DFT results

Sc9HfZr2 in Immm was studied in optB88-vdW (remark: doubtful: it includes the strain energy of another functional's geometry), where its enthalpy of formation equals 0.04 eV atom⁻¹.